Simulation summary

At the r2SCAN level, Sc₅Ag [#123] shows a computed E_gap of 0.00 eV.
At the r2SCAN+rVV10 level, C₁₈H₁₀Cl₂N₄O₄ [#2] shows a Cl-site Vzz of 36.0 ×10²¹ V/m², an electric field gradient asymmetry η at the chlorine nucleus of 0.08, a magnitude of the Cl quadrupole coupling constant of 71.0 MHz and a highest ν_NQR(Cl) of 35.6 MHz.
At the r2SCAN level, SrCa₂Ni₂ [#15] shows a n(Ni 3d) per atom summed over filled states of 9.1 and a barycentre of the filled part of the Ni 3d band referenced to the Fermi energy of -1.52 eV.
According to r2SCAN, Ba₂Au₃Al₄Ge [#115] has a n(Ba 5p) per atom summed over filled states of 5.9, a barycentre of the filled part of the Ba 5p band referenced to the Fermi energy of -13.33 eV, a n(Au 5d) per atom summed over filled states of 9.6, a barycentre of the filled part of the Au 5d band referenced to the Fermi energy of -5.16 eV, a n(Al 3p) per atom summed over filled states of 2.4 and a barycentre of the filled part of the Al 3p band referenced to the Fermi energy of -2.95 eV.